Relaxed structures from a DFT study of a free-standing 0.96 nm diameter [111] nanowire of OsAl (Pm-3m); 28 atoms per repeat

They can include metastable forms, forms that only their symmetry keeps from distorting, and reference structures, such as a clean host or a free molecule. Many lattices were held, and may come from another functional.

A wire (14 Al and 14 Os atoms), relaxed in PBEsol:
28
Lattice="5.192 0 0 0 19.8 0 0 -9.9 17.1473" pbc="T F F"
Al 1.457 4.478 5.224
Al 3.011 6.831 5.286
Al 0.162 2.01 5.432
Os 4.072 4.34 5.445
Os 0.396 6.772 5.598
Os 2.732 2.21 5.746
Os 4.025 0.905 7.447
Os 2.479 5.556 7.443
Al 1.678 8.064 7.415
Os 4.277 7.955 7.523
Os 0.973 3.164 7.585
Al 5.121 5.486 7.572
Al 1.456 0.6 7.679
Al 3.574 3.289 7.738
Al 3.48 6.534 9.458
Os 2.937 8.895 9.541
Al 0.338 9.267 9.506
Al 5.085 1.721 9.648
Al 1.903 4.438 9.618
Os 0.878 6.741 9.596
Os 2.502 1.969 9.66
Os 4.546 4.302 9.716
Os 4.115 7.773 11.444
Os 1.2 3.094 11.509
Os 2.819 5.629 11.73
Al 3.771 3.136 11.832
Al 1.514 7.963 11.764
Al 0.249 5.477 11.909

A wire (14 Al and 14 Os atoms), relaxed in PBEsol:
28
Lattice="5.192 0 0 0 19.8 0 0 -9.9 17.1473" pbc="T F F"
Al 1.563 4.418 5.25
Al 2.994 6.849 5.285
Al 0.264 1.977 5.359
Os 4.171 4.351 5.439
Os 0.391 6.689 5.561
Os 2.869 2.159 5.673
Os 2.43 5.608 7.434
Al 1.563 8.094 7.372
Os 0.866 3.174 7.548
Os 4.171 7.964 7.525
Al 1.466 0.679 7.606
Os 4.054 1.042 7.607
Al 5.084 5.516 7.594
Al 3.462 3.384 7.67
Al 3.462 6.516 9.478
Os 2.869 8.858 9.54
Al 0.264 9.221 9.541
Os 2.752 1.936 9.622
Al 1.839 4.384 9.554
Os 0.866 6.726 9.599
Os 4.493 4.292 9.713
Al 0.167 1.806 9.775
Os 4.054 7.741 11.475
Os 1.34 3.211 11.586
Os 2.752 5.549 11.708
Al 1.466 7.923 11.789
Al 3.929 3.052 11.862
Al 0.167 5.482 11.897

A wire (14 Al and 14 Os atoms), relaxed in r2SCAN:
28
Lattice="5.192 0 0 0 19.8 0 0 -9.9 17.1473" pbc="T F F"
Al 1.465 4.476 5.29
Al 3.008 6.812 5.293
Al 0.269 1.981 5.387
Os 4.089 4.315 5.444
Os 0.4 6.785 5.593
Os 2.842 2.183 5.677
Os 4.08 0.881 7.41
Al 1.682 8.036 7.432
Os 2.502 5.552 7.458
Os 4.278 7.972 7.522
Os 0.904 3.158 7.559
Al 5.126 5.487 7.577
Al 1.511 0.661 7.692
Al 3.491 3.252 7.736
Al 3.469 6.553 9.471
Os 2.942 8.918 9.543
Al 0.351 9.272 9.518
Al 5.073 1.774 9.624
Al 1.826 4.423 9.6
Os 0.872 6.747 9.599
Os 2.501 1.966 9.712
Os 4.461 4.306 9.696
Os 4.071 7.786 11.478
Os 1.23 3.106 11.554
Os 2.794 5.625 11.729
Al 3.816 3.138 11.849
Al 0.223 5.471 11.845
Al 1.472 7.966 11.772

A wire (14 Al and 14 Os atoms, net moment 3.9 μB), relaxed in r2SCAN:
28
Lattice="5.192 0 0 0 19.8 0 0 -9.9 17.1473" pbc="T F F"
Al 1.485 4.452 5.342
Al 3.119 6.767 5.328
Al 0.235 1.936 5.424
Os 4.115 4.275 5.436
Os 2.827 2.091 5.636
Os 0.5 6.831 5.627
Os 3.982 0.885 7.446
Os 2.492 5.569 7.474
Os 4.434 7.951 7.496
Al 1.854 8.099 7.507
Os 0.867 3.147 7.562
Al 5.107 5.469 7.552
Al 1.41 0.628 7.667
Al 3.451 3.277 7.696
Al 3.463 6.609 9.46
Al 0.328 9.275 9.493
Al 5.039 1.787 9.63
Al 1.807 4.431 9.599
Os 0.856 6.751 9.585
Os 2.462 1.953 9.664
Os 4.423 4.324 9.673
Os 2.942 9.004 9.675
Os 1.201 3.074 11.523
Os 4.083 7.821 11.509
Os 2.784 5.629 11.715
Al 1.487 7.97 11.722
Al 3.776 3.138 11.817
Al 0.22 5.458 11.804
